First-principles data

crystal; symmetry; system; functional; remark; result; expt.
cassiterite (SnO2); -; (101) slab, t_film = 10.7 Å; hybrid DFT (HSE06); -; ionization potential 8.29 eV; SnO2 (P42/mnm): ionisation energy = 8.6 eV
Cu2InSn; #59; -; HISS+SOC; -; electronic density of states near the Fermi level (within about 0.2 eV) 0.277 states/eV per atom; -
NaMn3O6; #12; -; hybrid DFT (HSE06); -; largest local magnetic moment (spin contribution) 2.974 Bohr magnetons; -
HgZn5S6; P3m1; Bi substituting for S (site 5 of 6), 1 in 24; r²SCAN+D3(BJ)-ATM; doubtful: the moment doesn't fit the electron count, so bands are partly filled on this k-mesh; "net spin magnetization integrated over the cell 0.778 Bohr magnetons; largest local magnetic moment (spin contribution) 0.192 Bohr magnetons"; -
Ba3Ag2; #148; La substituting for Ba (La_Ba) (14-fold site), substitution level 1/18; DFT-PBEsol; -; electronic density of states near the Fermi level (within about 0.4 eV) 1.013 states/eV per atom; -
GaAl3As3Bi; #160; -; DFT (LDA); -; mean atomic volume 24.4 Å³ per atom; -
(11-20)-oriented Zr4InSiC2 surface; #187; t_film = 5.0 Å; DFT-PBEsol; -; work function φ 3.46 eV; -
ScSb3Se4S2; #6; -; HSE06+D3; -; calculated energy band gap 1.07 eV; -